DFT results

V_O with 2 La replacing 2 adjacent Hf near the a-HfO₂/a-In₃GaZn₂O₈ interface (0.1 Å into the amorphous HfO2 from interface 1) was studied in TASK (remark: one site in one model; shallow levels aren't counted), where its stable charge state at the VBM of amorphous In₃GaZn₂O₈ equals 2 e and its defect charge state with the Fermi level at the conduction band edge of amorphous In₃GaZn₂O₈ equals 0.00 e.